First-principles data

Q: What does optB88-vdW give for Sn4PtS8Se2 [Cm]?
A: The calculated smallest direct gap is 0.932 eV.

Q: What does GGA-PBEsol give for a (112̄0) slab of Zr₄CSb₂As [P3̄m1, No. 164] (3.6 Å film)?
A: The electron work function is 4.43 eV.